| Crystal | Space group | Method | Remark | Energy of mixing from Ag3SiTe4 and Ag3GeTe4 in the Pmn21 structure [meV/atom] |
|---|---|---|---|---|
| Ag6SiGeTe8 | Pm | HSE06 hybrid DFT | doubtful: it includes the strain energy of another functional's geometry | 0.003 |